Simulation summary

At the PET-OMat-S (machine-learned potential) level, BaPt4B4 [I4/m] shows a G_VRH of 27.37 GPa, a modulus of elasticity (Hill average) of 77.77 GPa, a stiffness matrix element C11 of 235.0 GPa, a stiffness matrix element C12 of 129.5 GPa, a stiffness matrix element C13 of 138.3 GPa and a stiffness matrix element C33 of 195.7 GPa. At the MACE-MPA-0 (machine-learned potential) level, L12 Ni₃Ge shows a G_VRH of 83.99 GPa, a modulus of elasticity (Hill average) of 219.4 GPa, a stiffness matrix element C11 of 267.7 GPa, a stiffness matrix element C12 of 149.2 GPa, a stiffness matrix element C44 of 106.1 GPa and a polycrystalline Poisson's ratio ν (Hill average) of 0.306. In the lab, it shows a C11 of 263 GPa (L12), a C12 of 143 GPa (L12) and a C44 of 103 GPa (L12). According to GGA-PBEsol, Al₂FeLaO₆ [R3] (remark: not the ground state) has a G_VRH of 103.3 GPa, a modulus of elasticity (Hill average) of 262.8 GPa, a stiffness matrix element C11 of 365.3 GPa, a stiffness matrix element C12 of 136.0 GPa and a stiffness matrix element C13 of 101.3 GPa. According to MACE-MPA-0+D3(BJ) (machine-learned potential), ordered Sc₂Se₁.₅Te₀.₂₅S₁.₂₅ [P2/m] has a G_VRH of 24.88 GPa, a modulus of elasticity (Hill average) of 62.32 GPa, an ω_max(Γ) of the simulation cell of 333.9 cm^-1, a mixing enthalpy with respect to R-3m Sc₄Se₃Te₃ and R-3m Sc₄Se₃S₃ of 17.76 meV atom⁻¹ and a polycrystalline Poisson's ratio ν (Hill average) of 0.252. At the PET-OMat-S (machine-learned potential) level, Fe5As [Cmmm] shows a G_VRH of 62.90 GPa, a modulus of elasticity (Hill average) of 159.4 GPa, a polycrystalline Poisson's ratio ν (Hill average) of 0.267, a speed of sound (longitudinal, polycrystalline) of 4.891 km s⁻¹, an aggregate shear-wave velocity VS of 2.758 km s⁻¹ and a θD^el of 400.6 K. According to PET-OMat-S+D3(BJ) (machine-learned potential), ordered AuN₂Te₀.₅Se₀.₅ [P1] (remark: doubtful: it relaxed to a cell whose proportions differ from the given one's by over 8%) has a G_VRH of 4.41 GPa, a modulus of elasticity (Hill average) of 11.29 GPa, an ω_max(Γ) of the simulation cell of 2416 cm^-1, a mixing enthalpy with respect to P-1 AuN₂Te and P-1 AuN₂Se of 1.407 meV atom⁻¹ and a polycrystalline Poisson's ratio ν (Hill average) of 0.280. According to Stillinger-Weber (force field), Zn₃Hg₃Se₂S₂Te₂ [Cm] has a G_VRH of 24.77 GPa, a modulus of elasticity (Hill average) of 65.92 GPa, an ω_max(Γ) of the simulation cell of 412.6 cm^-1, a mixing enthalpy with respect to Cm Hg₃Zn₃Se₄Te₂ and Cm Hg₃Zn₃S₄Te₂ of -4.802 meV atom⁻¹, a polycrystalline Poisson's ratio ν (Hill average) of 0.331 and a speed of sound (longitudinal, polycrystalline) of 3.812 km s⁻¹. At the PET-OMat-S (machine-learned potential) level, TaRu2 [I41/amd] shows a G_VRH of 84.55 GPa, a modulus of elasticity (Hill average) of 228.0 GPa, a stiffness matrix element C11 of 321.0 GPa, a stiffness matrix element C12 of 232.9 GPa, a stiffness matrix element C13 of 198.9 GPa and a stiffness matrix element C33 of 355.6 GPa. At the PET-MAD-S 1.6 (machine-learned potential) level, SrAgAl2Si [Imm2] shows a G_VRH of 43.18 GPa, a modulus of elasticity (Hill average) of 106.7 GPa, a polycrystalline Poisson's ratio ν (Hill average) of 0.236, a speed of sound (longitudinal, polycrystalline) of 5.303 km s⁻¹, an aggregate shear-wave velocity VS of 3.118 km s⁻¹ and a θD^el of 374.4 K. According to MACE-MPA-0 (machine-learned potential), Sn₂Zn₂La₃ [Immm] has a G_VRH of 24.14 GPa, a modulus of elasticity (Hill average) of 62.56 GPa, a polycrystalline Poisson's ratio ν (Hill average) of 0.296, a speed of sound (longitudinal, polycrystalline) of 3.590 km s⁻¹, an aggregate shear-wave velocity VS of 1.934 km s⁻¹ and a θD^el of 209.6 K. According to PET-OMat-S (machine-learned potential), Mo₈Ti [I4/mmm] has a G_VRH of 97.61 GPa, a modulus of elasticity (Hill average) of 256.9 GPa, a stiffness matrix element C11 of 401.4 GPa, a stiffness matrix element C12 of 148.0 GPa, a stiffness matrix element C13 of 146.4 GPa and a stiffness matrix element C33 of 411.7 GPa. At the PET-OMAD-S (machine-learned potential) level, Sn₆In₅ [C2/m] (remark: doubtful: it relaxed to a cell whose proportions differ from the given one's by over 8%) shows a G_VRH of 8.84 GPa, a modulus of elasticity (Hill average) of 24.79 GPa, a polycrystalline Poisson's ratio ν (Hill average) of 0.402, a speed of sound (longitudinal, polycrystalline) of 2.739 km s⁻¹, an aggregate shear-wave velocity VS of 1.110 km s⁻¹ and a θD^el of 124.7 K. At the MACE-MPA-0 (machine-learned potential) level, Ir₃CoTi₂ [Pmn2₁] shows a G_VRH of 89.14 GPa, a modulus of elasticity (Hill average) of 238.5 GPa, an ω_max(Γ) of the simulation cell of 257.7 cm^-1, a mixing enthalpy with respect to Pnma TiIr₂ and Pnma TiCo₂ of -9.015 meV atom⁻¹, a polycrystalline Poisson's ratio ν (Hill average) of 0.338 and a speed of sound (longitudinal, polycrystalline) of 5.043 km s⁻¹. At the PET-OMAD-S (machine-learned potential) level, B₅N₂P₂As [I-4m2] shows a G_VRH of 147.3 GPa, a modulus of elasticity (Hill average) of 354.6 GPa, a stiffness matrix element C11 of 377.0 GPa, a stiffness matrix element C12 of 69.21 GPa, a stiffness matrix element C13 of 131.5 GPa and a stiffness matrix element C33 of 383.0 GPa. At the PET-OMat-S (machine-learned potential) level, phi-In₂Ag [I4/mcm] shows a G_VRH of 8.68 GPa, a modulus of elasticity (Hill average) of 24.60 GPa, a stiffness matrix element C11 of 64.86 GPa, a stiffness matrix element C12 of 41.98 GPa, a stiffness matrix element C13 of 42.58 GPa and a stiffness matrix element C33 of 65.10 GPa. According to PET-OMat-S (machine-learned potential), TiIrGa5 [P4/mmm] has a G_VRH of 37.76 GPa, a modulus of elasticity (Hill average) of 101.0 GPa, a stiffness matrix element C11 of 166.4 GPa, a stiffness matrix element C12 of 58.81 GPa, a stiffness matrix element C13 of 80.66 GPa and a stiffness matrix element C33 of 159.8 GPa.